Q: What does r²SCAN give for ClF6 in Im-3m?
A: The volume per atom is 14 Å3/atom.

Task: estimate the r2SCAN+U result for Ni3WO6 in R3.
Answer: bulk modulus K 182 GPa